Computed values

isolated slab with 6 metal-atom layers built from bulk P42/nmc Hf0.5Zr0.5O2 in the (001) orientation, indexed on a 3.6 × 3.6 × 5.2 Å cell, Hf and Zr in alternate planes, with 2 H2O taken up on each face per 26 Å² cell
functional: one-shot HSE06 on r2SCAN+rVV10 orbitals and geometries
remark: this method missed its lab check; it may have no barrier to the lower form; sensitive to the arrangement of H; only metastable; the k-mesh can miss a band edge
bulk-referenced ionization potential (average of the two surfaces): 7.31 eV